Calculated properties

formula & space group & case & method & result \\
\hline
Al$_6$CuRu$_2$ & #15 & ε_[010] = -1.5%, uniaxial & r2SCAN & longest distance from Ru to its first shell of neighbours 2.531 Å; mean transverse strain 0.602 % \\
B$_2$Ga$_2$Ru$_3$ & #65 & ε_[001] = +1.2%, uniaxial & r2SCAN & longest distance from Ru to its first shell of neighbours 2.550 Å; mean transverse strain -0.382 % \\
CrIr$_3$Ru$_2$ & #38 & - & r2SCAN & longest distance from Ru to its first shell of neighbours 2.739 Å \\
CrOsRu$_4$Ta$_6$ & #71 & at 3 GPa & r2SCAN & longest distance from Ru to its first shell of neighbours 3.198 Å; change in volume -1.086 % \\
NiPt$_4$RuSi$_4$ & #38 & ε_[100] = -0.5%, uniaxial & r2SCAN & longest distance from Ru to its first shell of neighbours 2.754 Å; mean transverse strain 0.213 % \\
AlCuRu & #74 & ε_[001] = +0.5%, uniaxial & r2SCAN & longest distance from Ru to its first shell of neighbours 2.996 Å; mean transverse strain -0.139 % \\
IrO$_4$Ru & #65 & ε_[010] = +1%, uniaxial & r2SCAN & longest distance from Ru to its first shell of neighbours 1.984 Å; mean transverse strain -0.173 % \\
C$_8$H$_7$ClO$_2$Ru & #2 & (001)-plane biaxial strain: +3% & r²SCAN+D3(BJ) & longest distance from Ru to its first shell of neighbours 1.861 Å \\